Calculated properties

trigonal PbCd2STe2 (P3m1, No. 156), (11-20) surface plane, film thickness 11.7 Å by r2SCAN+SOC => electron affinity (EA) 3.63 eV
Pb4SnSeTe4 (I4mm), (110) surface, 12.7 Å film by DFT-PBEsol => electron affinity (EA) 3.74 eV
ZrBrCl, 2D slab by DFT-r2SCAN => electron affinity (EA) 4.00 eV
CdZn2Se2Te (P3m1), (11-20) surface, 4.2 Å film by DFT-PBEsol => electron affinity (EA) 3.44 eV
RbCrVCl6, film, in (11-20) orientation,, thickness ≈ 9 Å, Br substituted for the outermost Cl by DFT-HSE06 => electron affinity (EA) 5.34 eV
tetragonal SnHg3Se4 (I-42m, No. 121), (100) surface plane, film thickness 15.7 Å by DFT-HSE06 => electron affinity (EA) 4.21 eV
InAlAs2 (P3m1), (11-20) surface, 16.6 Å film by DFT (LDA) => electron affinity (EA) 4.18 eV
tetragonal Al2CS (I-42d, No. 122), (110) surface plane, film thickness 7.1 Å by DFT-HSE06 => electron affinity (EA) 3.37 eV
rhombohedral CdPbO3 (R-3, No. 148), (0001) surface plane, film thickness 10.0 Å by DFT-HSE06 => electron affinity (EA) 5.17 eV
Pb5Se2Te3 (R-3m), (11-20) surface, 4.5 Å film by r2SCAN+rVV10 => electron affinity (EA) 3.35 eV
monoclinic K2AgAuS2 (C2/m, No. 12), (100) surface plane, film thickness 12.1 Å by HSE03 => electron affinity (EA) 1.73 eV
monoclinic AsP3 (Pm, No. 6), 2D slab, 2L by SCAN+rVV10 (remark: doubtful) => electron affinity (EA) 4.11 eV
MgCd3S2Te2 (Cm), (010) surface, 8.7 Å film by DFT-r2SCAN => electron affinity (EA) 3.70 eV
rhombohedral cesium strontium bromide (R-3, No. 148), (11-20) surface plane, film thickness 8.1 Å by DFT-r2SCAN => electron affinity (EA) 1.92 eV
orthorhombic yttrium orthoaluminate (Pmc21, No. 26), (010) surface plane, film thickness 11.3 Å by DFT-PBEsol => electron affinity (EA) 2.45 eV
tetragonal K3OBr (P4/mbm, No. 127), (100) surface plane, film thickness 10.9 Å by HISS => electron affinity (EA) 0.63 eV
tetragonal In2AsSb (I-42d, No. 122), (110) surface plane, film thickness 11.2 Å by DFT-r2SCAN => electron affinity (EA) 4.00 eV
monoclinic CuGaOS (P21/c, No. 14), (001) surface plane, film thickness 5.9 Å by DFT-HSE06 => electron affinity (EA) 3.29 eV
orthorhombic YAsSe (Pnma, No. 62), (010) surface plane, film thickness 7.7 Å by DFT-HSE06 => electron affinity (EA) 4.60 eV
monoclinic CoTiRhSe4 (Cm, No. 8), (010) surface plane, film thickness 3.5 Å by DFT-HSE06 => electron affinity (EA) 4.82 eV
SrCuP (P-6m2), (11-20) surface, 10.1 Å film by HISS+SOC (remark: doubtful: this k-mesh is coarse for a metal) => electron affinity (EA) 2.56 eV
trigonal SrAg2S2 (P-3m1, No. 164), (0001) surface plane, film thickness 6.9 Å by HLE17 => electron affinity (EA) 3.62 eV
Pb2HgO2Cl2 (C2/m), sheet, 1 layer by DFT-HSE06 => electron affinity (EA) 2.64 eV
trigonal nickel perrhenate (P-3m1, No. 164), 2D slab, 1L by vdW-DF2 => electron affinity (EA) 5.98 eV